## Ba₂CdN₂ in I4/mmm, #139
WC results
computed Eg^dir: 0.439 eV

## LaScAl2O6 in P-3m1, +1.5% uniaxial strain along [11-20], other dimensions held
PBE0 results
computed Eg^dir: 6.081 eV
median optical transition energy: 11.76 eV

## Hf2ZrPbO8 in P-42m
DD-PBE0 results
computed Eg^dir: 3.831 eV
median optical transition energy: 9.497 eV

## ordered SnS₀.₇₅Te₀.₂₅ in Cmmm, #65
revM11 results
remark: doubtful
computed Eg^dir: 3.289 eV

## Zn₄AlGaO₇ in P6₃/mmc, #194, +1.5% biaxial strain in the (0001) plane
HSE06 results
computed Eg^dir: 3.043 eV

## C4H12I4N2 in P-1, at 3 GPa
TASK results
computed Eg^dir: 2.402 eV

## SrCaLu4O8 in Amm2
HSE06 results
computed Eg^dir: 4.868 eV

## K₃BAs₂ in C2/c, #15
HSE12 results
computed Eg^dir: 2.634 eV

## BaB₂PbO₆ in R3̄, #148
B1WC results
computed Eg^dir: 4.209 eV

## C₁₀H₁₀Cl₄N₂Zn in P2₁/c, #14
rVV10 results
computed Eg^dir: 2.112 eV

## Ca₂Sr₂SiGe in P4̄m2, #115, at 4.5 GPa
HSE06 results
computed Eg^dir: 0.714 eV

## C₇H₃F₂P in P2₁/m, #11
SG4 results
computed Eg^dir: 2.780 eV